Task: estimate the PET-OMat-S (machine-learned potential) result for the diamond-cubic germanium (001) surface in Fd-3m, cubic (slab thickness 4.3 Å, H-passivated).
Answer: surface formation energy with respect to the bulk and H2 molecules 0.455 J/m²

Q: What does GGA-PBEsol give for the wurtzite Si0.5Ge0.5 (10-10) surface in P6_3mc, hexagonal (slab thickness 13.5 Å, H-passivated)?
A: The surface formation energy with respect to the bulk and H2 molecules is 0.246 J/m².

Q: What does PW91 give for the 4H-silicon carbide (10-10) surface in P6_3mc, hexagonal (slab thickness 8.0 Å, H-passivated) (remark: doubtful: it includes the strain energy of another functional's geometry)?
A: The surface formation energy with respect to the bulk and H2 molecules is -0.086 J/m².

Task: estimate the PET-OMAD-S (machine-learned potential) result for the hexagonal diamond tin (0001) surface in P6_3/mmc, hexagonal (slab thickness 15.4 Å, H-passivated).
Answer: surface formation energy with respect to the bulk and H2 molecules 0.412 J/m²

Task: estimate the PET-OMAD-S (machine-learned potential) result for the carbon (111) surface in Fd-3m, cubic (slab thickness 10.3 Å, H-passivated).
Answer: surface formation energy with respect to the bulk and H2 molecules -0.910 J/m²

Task: estimate the MACE-MPA-0 (machine-learned potential) result for the Ge3Si2Sn (11-20) surface in P3m1, trigonal (slab thickness 4.1 Å, H-passivated).
Answer: surface formation energy with respect to the bulk and H2 molecules 0.145 J/m²

Q: What does GGA-PBE give for the zinc-blende Sn0.5Ge0.5 (110) surface (slab thickness 4.4 Å, H-passivated)?
A: The surface formation energy with respect to the bulk and H2 molecules is 0.397 J/m².

Task: estimate the GGA-PBE result for the diamond cubic silicon (111) surface (slab thickness 12.6 Å, H-passivated).
Answer: surface formation energy with respect to the bulk and H2 molecules 0.115 J/m²